Compound & Method & Remark & Threshold shift [V] & Added thickness [Å] & Energy per cation from its crystalline oxide [eV] \\
\hline
amorphous SiO$_{2}$/largely crystalline HfO$_{2}$ with a mixed oxide layer of 75% Ta and 25% Ga & r²SCAN & a learned potential made the glass & -0.124 & 3.027 & 0.250 \\